First-principles data

Formula, Space group, Functional, Remark, Result
C26H38N2, "P-1, no. 2", HSE06, -, calculated band gap Eg 5.0 eV
Mg2PdAl, "P6_3/mmc, no. 194", r2SCAN, -, bulk modulus K 81 GPa
Y3Zn2Al, "P-3m1, no. 164", r2SCAN, -, EFG Vzz (Al) -0.08 ×10²¹ V/m²; quadrupole asymmetry parameter for aluminum 0.00; magnitude of the Al quadrupole coupling constant 0.287 MHz; highest-frequency Al NQR line 0.086 MHz
Rb2Sr2IrO6, "C2/m, no. 12", r2SCAN, -, calculated band gap Eg 1.2 eV
Ba2YUO6, I4/m, r2SCAN+U, -, crystal density 7.03 g/cm³
NpB12H12, "P1, no. 1", r2SCAN, -, average Bader volume per Np atom 22.5 Å³; average Bader volume per B atom 6.5 Å³; average Bader volume per H atom 9.9 Å³
ZrTiBi, Cmcm, r2SCAN, -, absolute local spin moment on Ti including SOC 0.67 μ_B; total spin magnetization with SOC 0.95 μB per formula unit
YSc3Mg3, P63/m, r2SCAN, -, EFG Vzz (Y) 1.67 ×10²¹ V/m²; quadrupole asymmetry parameter for yttrium 0.00; EFG Vzz (Sc) -0.88 ×10²¹ V/m²; quadrupole asymmetry parameter for scandium 0.76; magnitude of the Sc quadrupole coupling constant 4.66 MHz; highest-frequency Sc NQR line 0.936 MHz
Ca2YSnN, P4/mmm, HSE06, -, calculated energy gap including spin-orbit interaction 0.00 eV
Ba2UPuO6, "I4/m, no. 87", r2SCAN+U, -, crystal density 8.24 g/cm³
NaGaThCl6, "P4_2nm, no. 102", r2SCAN+rVV10, -, mean Bader charge on sodium atoms 0.89 e; mean Bader charge on gallium atoms 0.78 e; mean Bader charge on thorium atoms 2.63 e; mean Bader charge on chlorine atoms -0.72 e
ScNi3Cu2, P6/mmm, r2SCAN, -, optical absorption per unit volume of a small spherical particle in water between 400 and 700 nm 18 μm²/μm³; optical absorption per unit volume of a small spherical particle in water between 700 and 1350 nm 3.9 μm²/μm³
BaSO3, "Pm, no. 6", r2SCAN, -, C11 102 GPa; C12 48.1 GPa; C13 23.4 GPa; C22 102 GPa; C23 27.5 GPa; C33 86.4 GPa
SrZnGa2Al, "I-4m2, no. 119", r2SCAN, -, interband contribution to ε2 at 0.5 eV 19; interband contribution to ε2 at 0.75 eV 20; interband contribution to ε2 at 1 eV 17; interband contribution to ε2 at 1.25 eV 17; interband contribution to ε2 at 1.5 eV 20; interband contribution to ε2 at 2 eV 23
CaFeP2O7, "P-1, no. 2", r2SCAN+U, -, net magnetization 0.0 μB/atom
Y3GaS, "P2_1/m, no. 11", r2SCAN+rVV10, -, average volume per atom 25 Å3/atom
CaNi4In, F-43m, r2SCAN, -, mean Bader charge on calcium atoms 1.26 e; mean Bader charge on nickel atoms -0.39 e; mean Bader charge on indium atoms 0.30 e
Nb2Ni2Al, "Cmmm, no. 65", r2SCAN, -, E_f -0.3 eV/atom
Sr3AsN, "Imma, no. 74", r2SCAN+rVV10 shifted to the HSE06 gap, -, calculated offset of the absorption onset above the band gap 0.30 eV; direct absorption onset at α = 10 μm⁻¹ 2.68 eV; absorption coefficient at 589 nm from direct transitions 2.8 per μm; η_max of an ideal 0.5 μm thick solar cell (direct transitions only) 24.3 %
CdSnBi2, "I-42d, no. 122", r2SCAN+rVV10, "metallic, and in good metals electrons carry most of the heat", ratio of bulk modulus to shear modulus 2.57; longitudinal wave speed cL 2.76 km s⁻¹; transverse sound velocity 1.40 km s⁻¹; mean sound velocity vm 1.57 km s⁻¹; Debye temperature (ΘD) 139 K; minimum phonon thermal conductivity 0.28 W m⁻¹ K⁻¹
Sr3Fe2VO9, "P-3m1, no. 164", r2SCAN+U, -, Sr 4d contribution to N(EF) in states per eV per Sr atom 0.001; Fe 3d contribution to N(EF) in states per eV per Fe atom 0.14; V 3d contribution to N(EF) in states per eV per V atom 0.037; O 2p contribution to N(EF) in states per eV per O atom 0.092
stannite Cu2HgSiTe4, -, r2SCAN+rVV10, -, average electron effective mass 0.15 m_0
YCuMo2O8, P1, r2SCAN, -, C11 162 GPa; C12 85.2 GPa; C13 52.6 GPa; C22 216 GPa; C23 81.4 GPa; C33 105 GPa
Na2BaAs4, "C2/c, no. 15", r2SCAN+rVV10, -, E_f -0.7 eV/atom
Ca5Ag2In, "I4/mcm, no. 140", r2SCAN, -, ρ × λ (worst axis) 29.4 ×10⁻¹⁶ Ω m²
Ba2RuPtGa6, "R-3m, no. 166", r2SCAN, -, average Bader volume per Ba atom 27.6 Å³; average Bader volume per Ru atom 22.2 Å³; average Bader volume per Pt atom 27.6 Å³; average Bader volume per Ga atom 19.7 Å³
VGeSi, "P3_212, no. 153", r2SCAN, -, average Bader volume per V atom 10.1 Å³; average Bader volume per Ge atom 15.5 Å³; average Bader volume per Si atom 14.7 Å³
La3FeAl3Ge2, "P-62m, no. 189", r2SCAN + SOC, -, MAE density -0.60 MJ/m³; magnetic anisotropy energy (MAE) -0.76 meV per magnetic atom
Sr2NiAs2, "C2/m, no. 12", r2SCAN, -, 3d orbital population per Ni atom (occupied states) 9.0; DOS-weighted average of E − EF over occupied Ni 3d states -1.50 eV; 4s orbital population per As atom (occupied states) 1.7; DOS-weighted average of E − EF over occupied As 4s states -10.48 eV; 4p orbital population per As atom (occupied states) 4.4; DOS-weighted average of E − EF over occupied As 4p states -2.46 eV
Nb3CuN, Cmcm, r2SCAN, -, mean imaginary dielectric constant ε₂ due to interband transitions at wavelengths of 800 to 2500 nm 41
Zn3Ga2Cr12S24, I-4m2, r2SCAN, -, Ga–S nearest-neighbor distance 2.27 Å; Zn–S nearest-neighbor distance 2.32 Å; Cr–S nearest-neighbor distance 2.34 Å
Ca2MgSn8, "P4/mmm, no. 123", r2SCAN, -, N(EF) with SOC 0.42 per eV per atom